Computed values

According to RPBE at r²SCAN's lattice, the V_Cd–F_Te complex in zinc blende cadmium telluride (F4̄3m) (charge +1, Cs symmetry) (remark: the structure may be metastable in r2SCAN) has a F–Cd separation averaged over 2 neighbours of the defect's fluorine atom (64-site supercell, single-k-point sampling) of 2.253 Å.